Computed values

compound & theory & shortest Rh-Si distance (adsorbate Rh, surface Si) [Å] & minimum Rh-Rh bond length between adsorbate and surface [Å] & shortest C-Si distance (adsorbate C, surface Si) [Å] & shortest O-Si distance (adsorbate O, surface Si) [Å] & longest C-C bond length in the adsorbate [Å] & d(Rh–O) in the adsorbate [Å] \\
\hline
Rh(CH3C(O)CHC(CH2)O) adsorbed on Si-terminated MnP-type RhSi(011) (axes b < a < c) & rev-vdW-DF2 & 2.26 & 2.69 & 1.99 & 1.71 & 1.49 & 2.11 \\